DFT results

HISS predicts that SrMnNiGe₂ in C2 has a computed bandgap energy of 0.00 eV.
PBEsol+D3(BJ) predicts that K₂AuAgTe₂ in C2/m has a computed bandgap energy of 0.76 eV.
DFT-r2SCAN gives Ni₂CuSn₄ in R3̄m (biaxially strained by +2% in the (0001) plane, cell otherwise fixed) a density of states within about 0.2 eV of the Fermi energy of 0.349 states/eV per atom, an elastic strain energy of 9.706 meV atom⁻¹ and a half-trace of the in-plane stress tensor (compression negative) of 4.112 GPa.
MS1 predicts that Fe5Ge in P4/mmm has a density of states within about 0.2 eV of the Fermi energy of 0.484 states/eV per atom, a spin polarization around the Fermi energy of -17.14 % and a largest local spin magnetic moment μ_spin of 2.627 μB.